* Na7PbLi8S8 (space group Cm, monoclinic), intermediate pair: PBEsol0 (remark: doubtful: it includes the strain energy of another functional's geometry) E_int of the pair (< 0 for attraction) -0.784 eV
* YPtGa4(110) (space group Cmcm, orthorhombic), t_film = 12.2 Å: DFT-PBEsol work function 3.8 eV
* ZrTi2Sn2S10 (space group P3m1), Br substituting for S (site 6 of 10), 1 in 30: MS1 (remark: doubtful: it includes the strain energy of another functional's geometry) ΔE_sub 0.5 eV
* CsCo2P2 (space group I4/mmm), (101) surface, 14.1 Å film: optPBE-vdW work function 4.1 eV